Q: What does r2SCAN give for Ca4HfPtO8 (#10)?
A: The θ_D from elastic constants is 479.4 K.

Task: estimate the PBEsol result for Ag2Cu3F8 (#12).
Answer: θ_D from elastic constants 161.6 K

Task: estimate the MACE-MPA-0 (machine-learned potential) result for Mn3V9Si4 (#221).
Answer: θ_D from elastic constants 332.1 K

Q: What does PBEsol give for Ta2InSe2S2 (Imm2)?
A: The θ_D from elastic constants is 238.6 K.